Computed values

We ran HSE on a near-interface interstitial H atom in the Si3N4-on-GaN(1-100) stack (5.8 Å into the GaN from interface 2, bonded to 1 Ga + 1 N at charge +1, bonded to 3 Ga at charge -1) (remark: one site in one model) and found that its net spin moment of the cell at charge +1 is 0.00 μ_B, its nearest-neighbor distance of the H atom, to N, charge state +1 is 1.005 angstrom and its IAO partial charge on H (charge state +1) is 0.24 e.
When a Ge dangling bond (backed by two Si and one Ge) with N in place of the Ge near the interface of SiO2 on relaxed Si0.75Ge0.25(001) (distance from interface 1 into the Si0.75Ge0.25: 0.9 Å) is calculated with HSE (remark: one site in one model), the net spin moment of the cell at charge -1 is 1 μ_B, the nearest-neighbor distance of the N atom, to Si, charge state -1 is 1.680 angstrom, the IAO partial charge on N (charge state -1) is -1.07 e and the highest Hirshfeld atomic spin density, on Ge, q = -1 is 0.30 μ_B.
We ran HSE on an In vacancy near the interface of pseudomorphic In0.5Ga0.5As on InP(001) (5.1 Å into the In0.5Ga0.5As from interface 1, at a site bonded to 4 As) (remark: one site in one model; the defect moves or rebonds away from this site) and found that its net spin moment of the cell at charge +2 is 1 μ_B, its R_min(As-As) across the vacancy (charge +2) is 2.49 angstrom and its highest Hirshfeld atomic spin density, on In, q = +2 is 0.35 μ_B.
We ran HSE on near-interface C_O plus H in an a-Al2O3/a-InGa3Zn2O8 stack (5.9 angstroms inside the InGa3Zn2O8 (amorphous) from interface 1) (remark: one site in one model) and found that its net spin moment of the cell at charge +2 is 1 μ_B and its highest Hirshfeld atomic spin density, on C, q = +2 is 0.52 μ_B.
When near-interface N_O plus H in an a-Al2O3/a-InGaZnO4 stack (2.7 angstroms inside the InGaZnO4 (amorphous) from interface 2) is calculated with HSE (remark: one site in one model), the net spin moment of the cell at charge +4 is 0.00 μ_B.
We ran HSE on Os on Pt's site in free-standing monolayer 1T-PtS2 (remark: such sites, shapes and spins missed their lab check) and found that its μ_spin, net, at charge +1 is 3 μ_B, its shortest Os–S interatomic distance at charge +1 is 2.38 angstrom, its Bader charge of the Os atom in charge state +1 is 1.21 e, its μ_spin, net, at charge 0 is 2 μ_B, its shortest Os–S interatomic distance at charge 0 is 2.39 angstrom and its Bader charge of the Os atom in charge state 0 is 1.09 e.
When the oxygen-vacancy–hydrogen complex near the interface of amorphous-HfO2-capped monolayer MoS2 (1.1 angstroms inside the HfO2 (amorphous) from interface 1) is calculated with HSE06+D3(BJ) (remark: one site in one model; the passivant doesn't stay bonded at the defect; a broken-symmetry spin state), the net spin moment of the cell at charge 0 is 1 μ_B, the nearest-neighbor distance of the H atom, to S, charge state 0 is 1.348 angstrom, the IAO partial charge on H (charge state 0) is 0.15 e and the highest Hirshfeld atomic spin density, on Mo, q = 0 is 0.70 μ_B.
We ran HSE06+D3(BJ) on interstitial O near the interface of amorphous SiO2 on monolayer MoS2 (0.2 Å into the monolayer MoS2 from interface 1, bonded to 1 S at charge 0, bonded to 1 S at charge -2) (remark: one site in one model; a charge may be bound only by the small cell) and found that its net spin moment of the cell at charge -1 is 1 μ_B, its nearest-neighbor distance of the O atom, to S, charge state -1 is 1.485 angstrom, its IAO partial charge on O (charge state -1) is -0.87 e and its highest Hirshfeld atomic spin density, on Mo, q = -1 is 0.41 μ_B.
We ran HSE on O_i in the interfacial region of Al2O3 on Ge(001) (6.3 Å into the amorphous Al2O3 from interface 2, the lower (001) face of Ge against Al2O3, bonded to 1 Al + 1 O at charge 0) (remark: one site in one model) and found that its net spin moment of the cell at charge 0 is 0.00 μ_B, its nearest-neighbor distance of the O atom, to O, charge state 0 is 1.492 angstrom and its IAO partial charge on O (charge state 0) is -0.46 e.
When an O vacancy–N complex near the amorphous Al2O3/bixbyite In2O3(001) interface (in bixbyite In2O3, 2.4 Å from interface 1) is calculated with HSE (remark: one site in one model; the passivant doesn't stay bonded at the defect), the net spin moment of the cell at charge +5 is 0.00 μ_B, the nearest-neighbor distance of the N atom, to O, charge state +5 is 1.232 angstrom and the IAO partial charge on N (charge state +5) is 0.36 e.
When an O vacancy near the Al2O3/As-terminated GaAs(001) interface (5.9 Å deep in a-Al2O3 from interface 1 (top As-terminated (001) surface of GaAs), 3-fold Al-coordinated site) is calculated with HSE (remark: one site in one model), the net spin moment of the cell at charge +2 is 0.00 μ_B and the R_min(Al-Al) across the vacancy (charge +2) is 4.51 angstrom.
When (NH2)_Te in free-standing monolayer 2H-MoTe2 is calculated with HSE (remark: may be a broken-symmetry spin state; such sites, shapes and spins missed their lab check), the μ_spin, net, at charge -1 is 2 μ_B.
We ran HSE on a Si dangling bond (backed by two O and one Si) with added Cl near the interface of SiO2 on Si(001) (model 2) (0.9 angstroms inside the SiO2 (amorphous) from interface 1) (remark: one site in one model) and found that its net spin moment of the cell at charge 0 is 0.00 μ_B, its nearest-neighbor distance of the Cl atom, to Si, charge state 0 is 2.071 angstrom and its IAO partial charge on Cl (charge state 0) is -0.30 e.
We ran HSE on the Si vacancy (V_Si) near the SiO2/4H-SiC(1-100) interface (3-C, 1-O bonded site in 4H-SiC, 1.1 Å from interface 2) (remark: one site in one model; the defect moves or rebonds away from this site) and found that its net spin moment of the cell at charge 0 is 2 μ_B, its shortest interatomic distance across the vacant site, O-C, for charge state q = 0 is 1.38 angstrom and its highest Hirshfeld atomic spin density, on C, q = 0 is 0.49 μ_B.
When DB_As + Cl (As back-bonded to 2 Ga and 1 In) near the Al2O3/In0.5Ga0.5As(110) interface (In0.5Ga0.5As side, 0.6 Å from interface 1, i.e. the upper (110) face of In0.5Ga0.5As meeting Al2O3) is calculated with HSE (remark: one site in one model; the passivant doesn't stay bonded at the defect; the defect moves or rebonds away from this site; its depth differs with its charge), the net spin moment of the cell at charge -2 is 0.00 μ_B, the nearest-neighbor distance of the Cl atom, to Al, charge state -2 is 2.426 angstrom and the IAO partial charge on Cl (charge state -2) is -0.17 e.
When near-interface C_O plus H in an a-Al2O3/a-InGaZn4O7 stack (1.9 angstroms inside the InGaZn4O7 (amorphous) from interface 1) is calculated with HSE (remark: one site in one model; the passivant doesn't stay bonded at the defect), the net spin moment of the cell at charge +7 is 0.00 μ_B.